First-principles data

HSE06 run on MgO [Fm-3m], Pt migration by the interstitial mechanism, path: the lowest for long-range travel, charge 0 (remark: not checked against measurements) finished: ΔP_min, lowest principal value of the transition-state elastic dipole tensor less the orientational average of the ground-state one (P > 0 for expansion) = -5.2 eV, second-largest eigenvalue of the migration dipole tensor P_sad − ⟨Pgs⟩, ground state averaged over its orientations, positive sign for dilation = 0.3 eV, largest principal value of the saddle-point elastic dipole tensor relative to the orientationally averaged ground-state dipole tensor (positive for lattice expansion) = 5.7 eV
r²SCAN ΔSCF on r²SCAN+rVV10 geometries run on Cl-terminated Si₀.₅Ge₀.₅(100)-(2×1) (one Cl per dimer atom), surface Cl atom (bonded to Si; 1.9 Å below the adsorbate-free surface's top heavy atom) beside intact adsorbed RuO4, at a coverage of 0.82/nm² (remark: its lab check passed, but had no case like this; one random arrangement of the alloy; at best metastable, as a reacted form is lower; a bond of the surface opens) finished: Cl 2p3/2 BE (vs. E_vac of the adsorbate-free surface, one-point calibration to experiment) = 204.93 eV
HSE06 run on interstitial O near the interface of HfO₂/SiO₂ on Si(110), within the amorphous SiO₂ layer, 0.7 Å from its boundary with the upper (110) face of Si (interface 1), q = 0: bound to 2 Si, q = -2: bound to 2 Si (remark: one site in one model; one charge is only metastable; its rebonding leaves an atom further out short of a bond; the defect moves or rebonds away from this site; its depth differs with its charge; this method missed its lab check; includes rebonding) finished: ΔQ (0/-2) = 15.8 amu^½ Å
ωB97M-V/SMD//B3LYP-D4 run on Si–Si bond cleavage in the SiGeSn cluster model Si(SiH₃)(SnH₃)(OH)-SiH₃ by HF₂⁻ in aqueous solution, 3 additional explicit H₂O, etchant at 1 mol L⁻¹, associative reaction path (remark: this method missed its lab check) finished: ΔEel (separated reactants → INT1 adduct) = -40.5 kJ mol⁻¹, ΔE_elec of INT2 (bond broken, new group on the center) vs. separated reactants = 7.8 kJ mol⁻¹, E_elec(TS3, H transfer) − ΣE_elec(isolated reactants) = 12.5 kJ mol⁻¹
optB88-vdW//rev-vdW-DF2 run on CH3CH2NHCH3 adsorbed on Co/Si-terminated CoSi2(110) (remark: the same calculation in rev-vdW-DF2 missed its lab check on binding energies) finished: harmonic Gibbs free energy of adsorption at 10 Pa and 200 °C = 0.04 eV, harmonic Gibbs free energy of adsorption at 10 Pa and 300 °C = 0.30 eV, harmonic Gibbs free energy of adsorption at 10 Pa and 400 °C = 0.56 eV
harmonic transition-state theory on optB88-vdW//rev-vdW-DF2 run on the reaction CHC(O)CHC(O)O* → CC(O)CHC(O)O* + H* on Pt(111) (remark: the same calculation in rev-vdW-DF2 missed its lab check on barriers) finished: log10 kf(200 °C) in s⁻¹ = 3.6, log10 kf(300 °C) in s⁻¹ = 5.3, log10 kf(400 °C) in s⁻¹ = 6.5, log10(k_rev/s⁻¹) at 300 °C, per site at unit coverages = 5.3
HSE06 on r²SCAN geometries run on non-crystalline In-Zn oxide of metal composition In:Zn = 1:2, O atom (bonded to 3 In and 1 Zn; to 4 In without the defect; 2.86 Å from the defect) at interstitial H (charge +1; as a hydroxyl; nearest metals Zn at 2.3 Å, In at 2.7 Å, Zn at 2.8 Å, In at 2.9 Å and Zn at 3.0 Å) (remark: such values missed their lab check; a learned potential made the glass; includes a lasting rearrangement of the glass) finished: ¹⁷O QCC (C_Q) = 2.97 MHz
harmonic transition-state theory on rev-vdW-DF2 run on Al(acac)(CH₃)₂* → Al(acac)(CH₃)* + CH₃* step on nickel (111), acac: acetylacetonate (remark: this method missed its lab check on barriers; a pose with a barely broken bond is lower; DFT didn't follow the whole path) finished: log10 kf(200 °C) in s⁻¹ = 10.6, log10 kf(300 °C) in s⁻¹ = 10.8, log10 kf(400 °C) in s⁻¹ = 11.0
HSE06 run on near-interface hydrogen interstitial in a-Al₂O₃/bixbyite-In₂O₃(001), 2.6 Å into the bixbyite In2O3 from interface 2, bonded to 1 O at charge +1, bonded to 1 Al + 1 In at charge -1 (remark: one site in one model; this method missed its lab check) finished: 1H isotropic hyperfine interaction at the main spin-bearing atom, charge state 0 = 1206.3 MHz
r²SCAN+rVV10 run on SnF4(001), reaction Sn* + F* + CH3SH(g) → Sn(SCH3)* + HF(g) at a top Sn atom (originally bonded to 6 F), 1.65 nm² cell (remark: not checked against measurements) finished: ΔE_uptake of the ligand = -0.44 eV
HISS run on vacancy on an O site with F incorporated, near the interface of Al₂O₃ on In₀.₅Ga₀.₅As(001) with As termination, 5.2 Å into the amorphous Al₂O₃ from interface 1, the upper (001) face of In₀.₅Ga₀.₅As terminated in arsenic, against Al₂O₃ (remark: one site in one model; a lower structure may be missing; not checked against measurements) finished: binding energy of F in the p-type limit (EF at the In₀.₅Ga₀.₅As VBM, free-atom reference, positive if bound) = 5.83 eV, F binding energy Eb (free-atom reference, positive if bound, EF at In₀.₅Ga₀.₅As midgap) = 6.25 eV, E_bind(F) (isolated-atom reference, exothermic positive, EF = E_CBM of In₀.₅Ga₀.₅As) = 6.67 eV
transition-state theory on PBEsol with r²SCAN+rVV10's prefactor run on a single Al adatom on bare InAs(110) (remark: the same calculation in r2SCAN+rVV10 missed its lab check on barriers; the adatom is metastable, as it's lower once it enters or rearranges the surface) finished: jump rate per path along the easiest diffusion direction at 25 °C = 5300 s⁻¹, jump rate per path along the easiest diffusion direction at 100 °C = 340000 s⁻¹, jump rate per path along the easiest diffusion direction at 250 °C = 3.9e+07 s⁻¹, jump rate per path along the easiest diffusion direction at 400 °C = 5.4e+08 s⁻¹